Pb₂CdSeTe₂ (space group C2/m) by TM -> hole eff. mass (directional harmonic avg.) 0.259 mₑ
HfTeSe₄ (space group C2/m), two-dimensional (2D) nanosheet, 1 monolayer by rVV10 -> hole eff. mass (directional harmonic avg.) 0.271 mₑ
SnZrO3 (space group R-3), sheet, 2 layers by TASK -> hole eff. mass (directional harmonic avg.) 0.793 mₑ
PbGeI₄ (space group C2/m), two-dimensional (2D) nanosheet, 2 layers thick by rVV10 (remark: doubtful) -> hole eff. mass (directional harmonic avg.) 1.383 mₑ